Crystal  Symmetry  System  Theory  Result
wurtzite BeTe  -  -  PBE  atomic volume 22.7 Å3/atom
AlBiSb2Te6  R3m, No. 160  +2.4% biaxial strain in the (0001) plane  rev-vdW-DF2  average DOS within approximately ±0.2 eV of the Fermi level 0.043 states/eV per atom; E_strain 6.985 meV atom⁻¹; mean biaxial stress (tension positive) 1.423 GPa